LDA predicts that the As_Si defect in Ge2Si in P21/m (substituted fraction x = 1/8) has a calculated energy gap between occupied and unoccupied states of 0.000 eV.
WC predicts that the P_Sb⁰ defect in In4PAs2Sb in Pmm2 (32 atoms per supercell) has a calculated energy gap between occupied and unoccupied states of 0.000 eV.
GGA-PBEsol predicts that the Sn_Al defect (4-fold site) in ScAl3C3 in P63/mmc (substituted fraction x = 1/18) has a calculated energy gap between occupied and unoccupied states of 0.000 eV.
WC gives Fe substituting for Ga (site 2 of 3) in In2Ga3PAs4 in Cm (1 in 9) (remark: doubtful: the moment doesn't fit the electron count, so bands are partly filled on this k-mesh) a calculated energy gap between occupied and unoccupied states of 0.000 eV.
GGA-PBE gives the Ga_Zn defect (next to 1 Se and 3 Te) in ordered ZnSe0.25Te0.75 in Amm2 (x_Ga = 25%) a calculated energy gap between occupied and unoccupied states of 0.000 eV.
r2SCAN+rVV10 predicts that the V_Al⁰ defect in BiFe2AlO6 in R3 (40 atoms per supercell) has a calculated energy gap between occupied and unoccupied states of 0.457 eV.
GGA-PBE gives 3R graphite (C) (at a (0001) biaxial strain of -0.75%) a calculated energy gap between occupied and unoccupied states of 0.015 eV.
BLYP gives N substituting for P in CuAu-ordered Ga2PAs in P-4m2 (25% N) a calculated energy gap between occupied and unoccupied states of 0.000 eV.
GGA-PBEsol predicts that Bi substituting for Te (10-fold site) in K5Te3 in P-1 (1 in 12) (remark: doubtful: the moment doesn't fit the electron count, so bands are partly filled on this k-mesh) has a calculated energy gap between occupied and unoccupied states of 0.000 eV.
PBE+D3(BJ) gives the Ag_Cd defect (3-fold site) in KCd4P3 in R-3m (biaxial ε∥ = -3% on (0001), 25% Ag) a calculated energy gap between occupied and unoccupied states of 0.000 eV.
LDA predicts that the Hg_Al defect in ordered Al0.5Ga0.5H3 in Imma (substituted fraction x = 1/4) has a calculated energy gap between occupied and unoccupied states of 0.000 eV.
LAK predicts that the Ga_Sn defect in SnPb2Se2Te in C2/m (substituted fraction x = 1/5) has a calculated energy gap between occupied and unoccupied states of 0.000 eV.
WC gives Cd6SSe2Te3 in P3m1 a calculated energy gap between occupied and unoccupied states of 0.081 eV.
HSE06@PBE gives the In_Ga defect in 2H β-GaSe (substituted fraction x = 1/16) a calculated energy gap between occupied and unoccupied states of 1.563 eV.
r²SCAN gives the Sn_i⁰ defect in Si3Ge2Sn in P3m1 (24-atom supercell, +1% in-plane biaxial strain, (0001)-oriented in the ordered crystal's frame) a calculated energy gap between occupied and unoccupied states of 0.000 eV.
vdW-DF-cx predicts that ordered HfS0.5Se1.5 in P3m1 (at a (0001) biaxial strain of -2%) has a calculated energy gap between occupied and unoccupied states of 0.000 eV.
r2SCAN+D3(BJ) predicts that the Bi_S defect (site 1 of 5) in Cd3Hg3S5Se in P3m1 (x_Bi = 20%) has a calculated energy gap between occupied and unoccupied states of 0.000 eV.
GGA-PBE gives Bi substituting for Te in WMoS3Te in P3m1 (1 in 4) a calculated energy gap between occupied and unoccupied states of 0.000 eV.
HSE06 gives the Bi_S defect (site 1 of 2) in ordered HgS0.5Se0.5 in P3m1 (substituted fraction x = 1/8) a calculated energy gap between occupied and unoccupied states of 0.000 eV.
PBE+D3 predicts that the As_P defect (next to 1 Ga and 3 In) in InGaPSb in P3m1 (substituted fraction x = 1/8) has a calculated energy gap between occupied and unoccupied states of 0.000 eV.
GGA-PBEsol gives a neutral Si vacancy (site 5 of 10) in SnGeSi14 in Cm (32-atom cell) a calculated energy gap between occupied and unoccupied states of 0.000 eV.
GGA-PBE predicts that a neutral As vacancy (site 2 of 7) in In5Al2As7 in Cm (42-atom cell) (remark: doubtful: the moment doesn't fit the electron count, so bands are partly filled on this k-mesh) has a calculated energy gap between occupied and unoccupied states of 0.000 eV and a calculated width of the largest electronic gap close to EF of 0.204 eV.
rVV10 predicts that the Te_Ge⁰ defect (site 1 of 2) in GeBiSbTe4 in C2/m (42 atoms per supercell) has a calculated energy gap between occupied and unoccupied states of 0.000 eV.
GFN1-xTB (tight binding) gives the Si_Ge defect in hexagonal-diamond Ge in P63/mmc (substituted fraction x = 1/36) a calculated energy gap between occupied and unoccupied states of 0.000 eV.